DFT results

γ′-Cu₃Al(100) deposited on zinc-blende AlSb(111)B by r²SCAN+rVV10 (remark: this method failed a lab check: work of separation) → work of separation per unit area 1.51 J/m^2
bcc W(110) deposited on tetragonal ZnF₂(100), fit 2 by r²SCAN+rVV10 (remark: this method failed a lab check: work of separation) → work of separation per unit area 1.86 J/m^2
rock-salt LiF(100) deposited on ilmenite-type CaSnO₃(10-14) by r²SCAN+rVV10 → work of separation per unit area 0.641 J/m^2, shortest distance across the interface 1.86 Å, interface dipole (ID) -1.14 eV
rhombohedral Ni₃C(01-12) deposited on fcc Cu(111) by r²SCAN+rVV10 → work of separation per unit area 3.91 J/m^2, shortest distance across the interface 2.38 Å, contact potential difference -0.0179 eV
cubic NaBr(100) deposited on hexagonal InGaO₃(11-20) by r²SCAN+rVV10 → work of separation per unit area 0.959 J/m^2, shortest distance across the interface 2.34 Å, interface dipole (ID) -0.468 eV
P42/mnm SnO2(110) on 4H SiC(10-10) by r²SCAN+rVV10 → work of separation per unit area 2.11 J/m^2, shortest distance across the interface 1.49 Å, interface dipole (ID) 0.856 eV
Fm-3m CdF2(110) on I-42d CuGaS2(110) by r²SCAN+rVV10 → work of separation per unit area 1.12 J/m^2, shortest distance across the interface 1.86 Å, interface dipole (ID) -1.19 eV
cubic TaIr₃(111) deposited on rhombohedral LaAlO₃(0001), fit 3 by r²SCAN+rVV10 (remark: this method failed a lab check: work of separation) → work of separation per unit area 1.57 J/m^2
Ia-3 Sc2O3(100) on Pbca HfO2(001) by r²SCAN+rVV10 → work of separation per unit area 1.90 J/m^2, shortest distance across the interface 2.01 Å, interface dipole (ID) -0.681 eV
CaWO₄(001)–W(110) interface by r²SCAN+rVV10 (remark: this method failed a lab check: a work of adhesion's change between two substrates) → interface separation energy 1.53 J/m^2, work of adhesion (capped at twice the metal surface energy) 1.53 J/m^2, wetting angle θ 128 degrees
marcasite-type CuSe₂(010) deposited on cubic BaTe(100) by r²SCAN+rVV10 (remark: this method failed a lab check: work of separation) → work of separation per unit area 0.495 J/m^2
C15 YNi₂(111) deposited on hexagonal BN(0001) by r²SCAN+rVV10 (remark: this method failed a lab check: work of separation) → work of separation per unit area 0.949 J/m^2